Calculated properties

formula & symmetry & method & remark & result \\
\hline
B4C (boron carbide) & P-1 & r2SCAN+rVV10 & - & net moment 0.00 μB/atom \\
SrMg2As2(10-11)/cubic GaN(110) & - & r2SCAN+rVV10 with HSE06 band edges & - & valence offset (film less substrate) 1.38 eV; conduction offset (film less substrate) 0.232 eV \\
TaNiB & Pnma & r2SCAN & - & volume 10.8 Å³/atom \\
Sr3Sc2O6 (001) & I4/mmm & r2SCAN & - & surface energy 0.85 J/m2 \\
ScTaB3 & Cmcm & r2SCAN & - & bulk modulus 241 GPa \\
Au(100)/BaZrO3(100) & - & r2SCAN+rVV10 & this method failed a lab check: work of separation & work of separation 1.19 J/m² \\
KMgF3(100)/BaO2(001) & - & r2SCAN+rVV10 & - & work of separation 1.00 J/m²; shortest distance across 2.08 Å; interface dipole 0.487 eV \\
Pt(111)/NiWO4(120) & - & r2SCAN+rVV10 & - & shortest distance across 2.16 Å; interface dipole 0.261 eV \\
InAs(110)/Te(10-10), coincidence cell 2 & - & r2SCAN+rVV10 with HSE06 band edges & - & valence offset (film less substrate) -0.619 eV; conduction offset (film less substrate) -0.740 eV \\
In0.375Ga0.625As/In0.5Al0.5As0.0625P0.9375 on In0.5Al0.5As0.0625P0.9375(001) & - & HSE06 + SOC & - & electron barrier from the first layer into the second 0.514 eV; hole barrier from the first layer into the second 0.846 eV; calculated first layer's gap 0.804 eV; calculated second layer's gap 2.16 eV \\
Sc3AlO2 & P6_3/mmc & PBEsol & - & bulk modulus 132 GPa \\
P6/mmm LaZn5(10-10) on Fd-3m Ge(100), fit 2 & - & r2SCAN+rVV10 & - & shortest distance across 2.40 Å; interface dipole -0.643 eV \\